{"compound": "BaCuGa2Si", "space_group": "#44", "method": "r2SCAN meta-GGA", "ρλ along the worst axis [×10⁻¹⁶ Ω m²]": 32.3}
{"compound": "AuNSc3", "space_group": "#74", "method": "r2SCAN meta-GGA", "first-neighbor distance r(Sc–N) [Å]": 2.22, "first-neighbor distance r(Sc–Au) [Å]": 2.72}
{"compound": "Ba3CuIn", "space_group": "C2/m", "method": "r2SCAN meta-GGA", "g(EF) [per eV per atom]": 0.71}
{"compound": "Tl2CdGeBr6", "space_group": "R3", "method": "r²SCAN+rVV10", "first-neighbor distance r(Cd–Br) [Å]": 2.73, "first-neighbor distance r(Ge–Br) [Å]": 2.74, "first-neighbor distance r(Tl–Br) [Å]": 3.29}
{"compound": "Ge2PtSr", "space_group": "#63", "method": "r2SCAN meta-GGA", "5d orbital population per Pt atom (occupied states)": 9.0, "mean energy of the filled platinum 5d states measured from the Fermi level [eV]": -3.91, "4s orbital population per Ge atom (occupied states)": 1.5, "mean energy of the filled germanium 4s states measured from the Fermi level [eV]": -8.74, "4p orbital population per Ge atom (occupied states)": 3.0, "mean energy of the filled germanium 4p states measured from the Fermi level [eV]": -3.16}
{"compound": "ZnTe", "space_group": "P63mc", "method": "r²SCAN+rVV10", "E_above_hull [meV per atom]": 0.0, "atomisation energy per atom [eV per atom]": 2.63, "density [g/cm^3]": 5.70, "formation energy with SOC [eV per atom]": -0.523, "measured": "ZnTe (F-43m): cohesive energy 2.4 eV per atom, formation enthalpy -28.1 kcal/mol, or -0.609 eV/atom (298 K); ZnTe (zincblende, F-43m): density 5.72 g/cm³ (300 K)"}
{"compound": "LaPt2Sn2", "space_group": "#11", "system": "119Sn Mössbauer parameters", "method": "r2SCAN meta-GGA", "average isomer shift relative to CaSnO3 or SnO2 [mm/s]": 1.61}
{"compound": "Ba3Ca5Sr", "space_group": "#193", "method": "r2SCAN meta-GGA", "mean Bader basin volume V_Bader of Ba [Å3]": 46.3, "mean Bader basin volume V_Bader of Sr [Å3]": 36.6, "mean Bader basin volume V_Bader of Ca [Å3]": 57.3}
{"compound": "Cl4Cs2Sr", "space_group": "#55", "method": "r²SCAN+rVV10 shifted to the HSE06 gap", "direct absorption onset at α = 1 μm⁻¹ [eV]": 6.29, "theoretical onset energy in excess of the band gap Eg [eV]": 0.06, "direct absorption onset at α = 10 μm⁻¹ [eV]": 7.20, "optical absorption coefficient for vertical transitions at a wavelength of 589 nm [per μm]": 0.00, "ideal solar cell efficiency for a 0.5 μm thick absorber with direct absorption only [%]": 0.0}
{"compound": "Zr4IrAu", "space_group": "P4/mmm", "method": "r2SCAN meta-GGA", "optical reflectivity R at 450 nm [%]": 57, "optical reflectivity R at 550 nm [%]": 59, "optical reflectivity R at 633 nm [%]": 57, "optical reflectivity R at 650 nm [%]": 56}
{"compound": "Au3La2Si", "space_group": "#69", "method": "r2SCAN meta-GGA", "total DOS at the Fermi energy calculated with SOC [per eV per atom]": 0.57}
{"compound": "Cl9Fe2Tl3", "space_group": "#164", "method": "r²SCAN+U+rVV10", "in-plane (ab) hole effective mass [m_0]": 1.5, "m*h,∥c [m_0]": 1.6}